Calculated properties

When single Al atom on freestanding 1T-ZrS2 monolayer with two S vacancies at nearest sites on opposite faces is calculated with HSE06+rVV10 on r²SCAN+rVV10 geometries (remark: the same calculation in r2SCAN+rVV10 missed its lab check; the empty opening is metastable), the E_sheet + E_free atom − E_sheet+atom at the most stable site is 2.87 eV, the ΔE_TS for atom permeation, referenced to the gas-phase atom is -2.31 eV, the energy at the most stable site relative to an adatom on the pristine sheet is -0.64 eV and the E_TS for penetration vs. adatom on the pristine sheet is -0.08 eV.
We ran r²SCAN+rVV10 on one W atom adsorbed on 4% biaxially tensile-strained free-standing pristine monolayer 1H-MoS2 (remark: this method missed its lab check) and found that its E_sheet + E_free atom − E_sheet+atom at the most stable site is 4.95 eV, its ΔE_TS for atom permeation, referenced to the gas-phase atom is -3.06 eV, its formation energy at the most stable site, referenced to bulk W is 3.40 eV and its energy at the through-sheet saddle point with respect to bulk tungsten is 5.30 eV.
We ran r²SCAN+rVV10 on single lead adatom on a suspended hexagonal SiO2 bilayer without defects (remark: this method missed its lab check) and found that its E_sheet + E_free atom − E_sheet+atom at the most stable site is 0.32 eV, its ΔE_TS for atom permeation, referenced to the gas-phase atom is 1.61 eV, its formation energy at the most stable site, referenced to bulk Pb is 2.78 eV and its energy at the through-sheet saddle point with respect to bulk lead is 4.71 eV.
We ran RPBE on r²SCAN+rVV10 geometries on single Mg atom on suspended single-layer 1T-TiS2 with one V_S in the top face (remark: the same calculation in r2SCAN+rVV10 missed its lab check; a site away from the opening is lower) and found that its E_sheet + E_free atom − E_sheet+atom at the most stable site is 1.88 eV and its energy at the most stable site relative to an adatom on the pristine sheet is 0.24 eV.
When single Fe atom on freestanding 1T-PtSe2 monolayer with two Se vacancies at nearest sites on opposite faces is calculated with HSE06+rVV10 on r²SCAN+rVV10 geometries (remark: the same calculation in r2SCAN+rVV10 missed its lab check), the E_sheet + E_free atom − E_sheet+atom at the most stable site is 4.26 eV, the ΔE_TS for atom permeation, referenced to the gas-phase atom is -3.26 eV, the energy at the most stable site relative to an adatom on the pristine sheet is -2.76 eV and the E_TS for penetration vs. adatom on the pristine sheet is -1.77 eV.
When single Ru atom on suspended single-layer 1T-TiS2 with one V_S in the top face is calculated with HSE06+rVV10 on r²SCAN+rVV10 geometries (remark: the same calculation in r2SCAN+rVV10 missed its lab check; a lower state that displaces an atom of the sheet isn't counted), the E_sheet + E_free atom − E_sheet+atom at the most stable site is 4.52 eV and the energy at the most stable site relative to an adatom on the pristine sheet is -0.01 eV.
When single Pd atom on suspended single-layer 1T-PtSe2 with one V_Se in the top face is calculated with RPBE on r²SCAN+rVV10 geometries (remark: the same calculation in r2SCAN+rVV10 missed its lab check), the E_sheet + E_free atom − E_sheet+atom at the most stable site is 3.34 eV, the ΔE_TS for atom permeation, referenced to the gas-phase atom is -0.20 eV, the energy at the most stable site relative to an adatom on the pristine sheet is -1.62 eV and the E_TS for penetration vs. adatom on the pristine sheet is 1.52 eV.
When single Ag atom on suspended single-layer 1T-TiS2 with one V_S in the top face is calculated with HSE06+rVV10 on r²SCAN+rVV10 geometries (remark: the same calculation in r2SCAN+rVV10 missed its lab check), the E_sheet + E_free atom − E_sheet+atom at the most stable site is 1.96 eV, the ΔE_TS for atom permeation, referenced to the gas-phase atom is -0.01 eV, the energy at the most stable site relative to an adatom on the pristine sheet is -0.09 eV and the E_TS for penetration vs. adatom on the pristine sheet is 1.87 eV.
When single Li atom on freestanding 1H-TaS2 monolayer with an S divacancy formed by removing the top and bottom S atoms of one column is calculated with r²SCAN+rVV10 on rev-vdW-DF2 geometries (remark: this method missed its lab check; noisy, as this method makes the sheet falsely magnetic; a lower state that displaces an atom of the sheet isn't counted; a site away from the opening is lower), the E_sheet + E_free atom − E_sheet+atom at the most stable site is 3.21 eV and the energy at the most stable site relative to an adatom on the pristine sheet is 0.31 eV.
When single Zn atom on freestanding 1T-SnS2 monolayer with two S vacancies at nearest sites on opposite faces is calculated with r²SCAN+rVV10 (remark: this method missed its lab check), the E_sheet + E_free atom − E_sheet+atom at the most stable site is 1.10 eV, the ΔE_TS for atom permeation, referenced to the gas-phase atom is -0.56 eV, the formation energy at the most stable site, referenced to bulk Zn is 0.59 eV, the energy at the through-sheet saddle point with respect to bulk zinc is 1.13 eV, the energy at the most stable site relative to an adatom on the pristine sheet is 0.08 eV and the E_TS for penetration vs. adatom on the pristine sheet is 0.61 eV.
When the N-S pair (interstitial N and S on Cu's site) in Cu (space group Fm-3m) (108-site supercell) is calculated with PBEsol on rescaled r²SCAN geometries (remark: not checked against measurements), the binding energy of the lowest-energy configuration found (positive = attractive) is 0.136 eV.
We ran PBEsol on rescaled r²SCAN geometries on the Al_Rh–Al_Rh defect pair in cubic Rh (space group Fm-3m) (108-site cell, d_pair = 3.80 Å, site-to-site distance 3.81 Å, 4 host neighbors in common) (remark: the same calculation in r2SCAN missed its lab check on indium's pairs in Cu and Ag) and found that its binding energy (positive for attraction) is -0.090 eV.
When single Bi atom on freestanding 1T-PtSe2 monolayer with two Se vacancies at nearest sites on opposite faces is calculated with RPBE on r²SCAN+rVV10 geometries (remark: the same calculation in r2SCAN+rVV10 missed its lab check; may not be converged), the E_sheet + E_free atom − E_sheet+atom at the most stable site is 2.82 eV, the ΔE_TS for atom permeation, referenced to the gas-phase atom is -1.07 eV, the energy at the most stable site relative to an adatom on the pristine sheet is -2.61 eV and the E_TS for penetration vs. adatom on the pristine sheet is -0.86 eV.
When the interstitial-substitutional O-S pair, with S replacing Al and displaced from the ideal lattice site, in cubic Al (space group Fm-3m) (supercell: 108 sites, separation: 4.99 Å, shared host neighbors: none, Al neighbors: 4 for O, 5 for S) is calculated with RPBE on rescaled r²SCAN geometries (remark: not checked against measurements; takes r2SCAN's k-mesh correction, which is too large for this functional; may include binding to the vacancy beside S; may not be converged with the k-mesh), the binding energy (positive for attraction) is 0.079 eV.
When one Rh atom on free-standing monolayer h-BN with a divacancy is calculated with RPBE on r²SCAN+rVV10 geometries (remark: the same calculation in r2SCAN+rVV10 missed its lab check), the E_sheet + E_free atom − E_sheet+atom at the most stable site is 6.88 eV, the ΔE_TS for atom permeation, referenced to the gas-phase atom is -6.08 eV, the energy at the most stable site relative to an adatom on the pristine sheet is -6.29 eV and the E_TS for penetration vs. adatom on the pristine sheet is -5.49 eV.
We ran HSE06+rVV10 on r²SCAN+rVV10 geometries on one Ru atom on a free-standing trigonal-prismatic (1H) MoS2 monolayer missing one S atom from its upper face (remark: the same calculation in r2SCAN+rVV10 missed its lab check) and found that its E_sheet + E_free atom − E_sheet+atom at the most stable site is 4.69 eV, its ΔE_TS for atom permeation, referenced to the gas-phase atom is -0.40 eV, its energy at the most stable site relative to an adatom on the pristine sheet is -2.20 eV and its E_TS for penetration vs. adatom on the pristine sheet is 2.09 eV.